Q: What does DFT-r2SCAN give for Ga at a Σ = 19 (116)[1-10] symmetric tilt GB in body-centred cubic Mo (one solute per 0.61 nm² of boundary area) (remark: not checked against measurements)?
A: The free-surface segregation energy, ΔE_seg^FS, relative to substitutional solute in bulk Mo, for the lowest-energy site on either fracture surface (negative = segregation favored) is -1.85 eV.

Q: What does DFT-r2SCAN give for Fe at the coincidence interface of Mo(110) with Ti-terminated TiN(111) (one solute atom per 0.98 nm², matched at 14:13 surface cells, rotated by 0.8°, TiN strained by 0.2% and -2.7%) (remark: not checked against measurements; an idealized interface, with no sites tried inside the TiN)?
A: The E_seg,FS (solute, bulk Mo substitutional site to TiN fracture surface, negative if bound) is 0.32 eV.